When an O atom (bonded to 2 In and 1 Ga; 3.82 Å from the defect) at interstitial H (charge -1; as a hydroxyl; nearest metals Ga at 2.7 Å, In at 2.7 Å, In at 2.8 Å, In at 2.9 Å and In at 3.1 Å) in amorphous 2:2:1 indium-gallium-zinc oxide is calculated with r²SCAN (remark: not checked against measurements; a learned potential made the glass; metals trap two of the electrons, and in HSE06 such forms are almost never as stable as charge +1; without the cell's charged background, about 0.2 eV higher per unit of positive charge; with the core hole its sign may differ), the O 1s binding energy shift in the initial-state approximation, relative to the O mean in the pristine film is -0.43 eV and the O 1s binding energy shift in the initial-state approximation, relative to the same atom without the defect is 0.36 eV. We ran HSE06 on r2SCAN geometries on an O atom (bonded to 1 In and 2 Ga; 3.57 Å from the defect) at interstitial H (charge -1; as a hydroxyl; nearest metals Ga at 2.3 Å, Ga at 2.6 Å, Ga at 2.7 Å, In at 2.8 Å and Ga at 3.1 Å) in amorphous In-Ga-O with In:Ga = 1:2 (remark: such values missed their lab check; a learned potential made the glass; metals trap two of the electrons, and in HSE06 such forms are almost never as stable as charge +1; includes a lasting rearrangement of the glass; the sign means little, as η is near 1) and found that its ¹⁷O quadrupolar coupling constant C_Q is 3.42 MHz. When an In atom (bonded to 4 O; to 5 O without the defect; 2.57 Å from the defect) at an O vacancy holding two H (charge +2; as one H on metal and a hydroxyl; the missing O was bonded to 4 In; nearest metals In at 2.1 Å, In at 2.3 Å, In at 2.6 Å, In at 2.6 Å and In at 3.3 Å) in amorphous In-Ga-Zn oxide (In:Ga:Zn = 4:2:3) is calculated with r²SCAN (remark: such values missed their lab check, which had only other elements; a learned potential made the glass), the C_Q(¹¹⁵In) is 174 MHz and the EFG tensor asymmetry is 0.51. When the aqueous conversion of [ZrCl(OH)2(H2O)3]⁺ (distorted octahedral, singlet) to [ZrCl(OH)2(H2O)5]⁺ (dodecahedral, singlet) (balanced by liquid water) is calculated with ωB97M-V/SMD//B3LYP-D4 with no outer waters (remark: not checked against measurements), the ΔG° at 25 °C is 25.8 kJ mol⁻¹.